reactant complex of the gas-phase oxidative addition MoCp2 + SiH2Cl2 → Mo(SiH2Cl)Cp2Cl, triplet state; r2SCAN-D4//ωB97X-D3(BJ) (remark: not checked against measurements); enthalpy at 298 K relative to the separated reactants -13.8 kJ/mol
reactant adduct of the vapor-phase abstraction step CoCl₂ + SiH₃ → CoCl + SiH₃Cl, triplet state; r2SCAN-D4//ωB97X-D3(BJ) (remark: not checked against measurements); enthalpy at 298 K relative to the separated reactants -156.2 kJ/mol
encounter complex for gas-phase formation of In(N(CH₃)₂)(CH₃)₂ and SiH₃CH₃ from In(CH₃)₃ and SiH₃N(CH₃)₂ by ligand exchange, spin singlet; r2SCAN-D4//ωB97X-D3(BJ) (remark: not checked against measurements); enthalpy at 298 K relative to the separated reactants -59.2 kJ/mol
product complex of the gas-phase protolysis Rh(Me-amd)(CO)2 + HCl → RhCl(CO)2 + HMe-amd, singlet; HMe-amd: N,N'-dimethylacetamidine, Me-amd: N,N'-dimethylacetamidinate; ωB97M-V//ωB97X-D3(BJ) (remark: not checked against measurements); enthalpy at 298 K relative to the separated reactants -135.2 kJ/mol
the reactant complex of the gas-phase oxidative addition RhCl(PF3)2 + HCl → RhHCl2(PF3)2, singlet; PBE0-D3(BJ)//ωB97X-D3(BJ) (remark: not checked against measurements); enthalpy at 298 K relative to the separated reactants -76.3 kJ/mol
reactant complex of the gas-phase ligand exchange Al(CH3)2Cl + AlCl3 → Al(CH3)Cl2 + Al(CH3)Cl2, spin singlet; ωB97M-V//ωB97X-D3(BJ) (remark: not checked against measurements); enthalpy at 298 K relative to the separated reactants -135.4 kJ/mol
precomplex for the vapor-phase addition of MoO₂Br₂ to cyclic OSiH₂OSiH₂OSiH₂OSiH₂ forming MoO₂(OSiH₂OSiH₂OSiH₂OSiH₂Br)Br, singlet; second reactant: a molecular model of a siloxane ring of four Si; surface modeled: silica; PBE0-D3(BJ)//ωB97X-D3(BJ) (remark: not checked against measurements); enthalpy at 298 K relative to the separated reactants -26.7 kJ/mol
product complex for the gas-phase abstraction reaction MoOCl₃ + CH₃ → MoOCl₂ + CH₃Cl, triplet state; ωB97M-V//ωB97X-D3(BJ) (remark: not checked against measurements); enthalpy at 298 K relative to the separated reactants -83.8 kJ/mol
the product complex of the gas-phase reaction Si(CH3)3(OCH3) + HOSiH2OSiH2OH → Si(CH3)3(OSiH2OSiH2OH) + CH3OH, singlet; second reactant: a molecular model of a pair of neighbouring silanols; surface modeled: silica; r2SCAN-D4//ωB97X-D3(BJ) (remark: not checked against measurements); enthalpy at 298 K relative to the separated reactants -67.0 kJ/mol
reactant complex of the gas-phase abstraction Pt(MeCp)(CH3)3 + CH3 → Pt(MeCp)(CH2)(CH3)2 + CH4, multiplicity = 2; PW6B95-D3(BJ)//ωB97X-D3(BJ) (remark: not checked against measurements); enthalpy at 298 K relative to the separated reactants -4.6 kJ/mol
the product complex of the gas-phase ligand exchange MoCl4 + SiH2I2 → MoCl3I + SiH2ClI, triplet; PBE0-D3(BJ)//ωB97X-D3(BJ) (remark: not checked against measurements); enthalpy at 298 K relative to the separated reactants -31.9 kJ/mol
pre-reactive complex in the gas-phase insertion reaction of AlCl₃ with SiCl₂ to give Al(SiCl₃)Cl₂, spin singlet; PBE0-D3(BJ)//ωB97X-D3(BJ) (remark: not checked against measurements); enthalpy at 298 K relative to the separated reactants -95.4 kJ/mol
pre-reactive complex for the protonolysis reaction In(CH₃)₃ + CH₃OH → In(CH₃O)(CH₃)₂ + CH₄ in the gas phase, spin singlet; PW6B95-D3(BJ)//ωB97X-D3(BJ) (remark: not checked against measurements); enthalpy at 298 K relative to the separated reactants -39.4 kJ/mol
the reactant complex of the gas-phase ligand exchange Ta(CH3)3Cl2 + BH3 → TaH(CH3)2Cl2 + BH2CH3, singlet; PBE0-D3(BJ)//ωB97X-D3(BJ) (remark: not checked against measurements); enthalpy at 298 K relative to the separated reactants -70.2 kJ/mol
gas-phase Rh(CH₂CHCH₂)₃ + Si₂H₆ ligand-exchange product complex before dissociation into RhH(CH₂CHCH₂)₂ and CH₂CHCH₂SiH₂SiH₃, spin singlet; PW6B95-D3(BJ)//ωB97X-D3(BJ) (remark: not checked against measurements); enthalpy at 298 K relative to the separated reactants -21.0 kJ/mol
gas-phase Al(CH₃)₂Cl + AlI₃ ligand-exchange product complex before dissociation into Al(CH₃)ClI and Al(CH₃)I₂, spin singlet; ωB97M-V//ωB97X-D3(BJ) (remark: not checked against measurements); enthalpy at 298 K relative to the separated reactants -125.9 kJ/mol
reactant complex of the gas-phase reaction Ru(chd)(CO)2 + Si(OH)(NH2)3 → RuH(OSi(NH2)3)(chd)(CO)2, singlet; second reactant: a molecular model of a silanol on nitride; surface modeled: silicon nitride; chd: 1,3-cyclohexadiene; ωB97M-V//ωB97X-D3(BJ) (remark: not checked against measurements); enthalpy at 298 K relative to the separated reactants -109.7 kJ/mol
product complex of the gas-phase protolysis Mo(CH2CHCH2)Cp(CO)2 + CH3OH → Mo(CH3O)Cp(CO)2 + CH3CHCH2, spin singlet; ωB97M-V//ωB97X-D3(BJ) (remark: not checked against measurements); enthalpy at 298 K relative to the separated reactants 5.8 kJ/mol
reactant complex of the gas-phase reaction Hf(CH3O)3Cp + SiH3OH → Hf(OSiH3)(CH3O)3 + CpH, singlet; second reactant: a molecular model of a lone silanol, in its smallest model; surface modeled: silica; ωB97M-V//ωB97X-D3(BJ) (remark: not checked against measurements); enthalpy at 298 K relative to the separated reactants -54.4 kJ/mol
an intermediate of the gas-phase oxidative addition Ni(PF3)3 + HI → NiHI(PF3)3, singlet, with both the old and the new bonds; PBE0-D3(BJ)//ωB97X-D3(BJ) (remark: not checked against measurements); enthalpy at 298 K relative to the separated reactants -67.5 kJ/mol
the reactant complex of the gas-phase abstraction RuCl4 + H → RuCl3 + HCl, doublet; PW6B95-D3(BJ)//ωB97X-D3(BJ) (remark: not checked against measurements; a ground state's spin is unsure; spin-contaminated); enthalpy at 298 K relative to the separated reactants -136.8 kJ/mol
the reactant complex of the gas-phase addition MoOCl4 + N2H4 → Mo(NH2NH)(OH)Cl4, singlet; r2SCAN-D4//ωB97X-D3(BJ) (remark: not checked against measurements); enthalpy at 298 K relative to the separated reactants -90.1 kJ/mol
product complex of the gas-phase reaction Si(CH3)3(NHSi(CH3)3) + Si(OH)2(OSiH3)2 → Si(CH3)3(OSi(OH)(OSiH3)2) + Si(CH3)3(NH2), singlet; second reactant: a molecular model of a geminal silanol; surface modeled: silica; PW6B95-D3(BJ)//ωB97X-D3(BJ) (remark: not checked against measurements); enthalpy at 298 K relative to the separated reactants -103.5 kJ/mol
reactant-side complex (gas-phase oxidative addition, W(CO)₅ + SiH₂Cl₂ → W(SiH₂Cl)Cl(CO)₅), spin singlet; ωB97M-V//ωB97X-D3(BJ) (remark: not checked against measurements); enthalpy at 298 K relative to the separated reactants -104.2 kJ/mol